Formula & Symmetry & Case & Functional & Result \\
\hline
tricalcium silicate (Ca$_{3}$SiO$_{5}$) & P6$_{3}$mc & p-type carriers & HSE06+SOC & thermoelectric power at 600 K and a carrier density of 1e+18 cm⁻³ 730 μV/K; thermoelectric power at 600 K and a carrier density of 1e+19 cm⁻³ 532 μV/K; thermoelectric power at 600 K and a carrier density of 1e+20 cm⁻³ 332 μV/K; thermoelectric power at 600 K and a carrier density of 1e+21 cm⁻³ 121 μV/K \\
W3Se2S4 & P3m1 & - & r2SCAN+rVV10 & slope of ω(P) for the highest-energy phonon 3.5 cm-1/GPa; mode Grüneisen parameter γ(ω$_{max}$) 0.29; lowest mode gamma of vibrations at 50 cm-1 or higher 0.13; bulk modulus B 36 GPa \\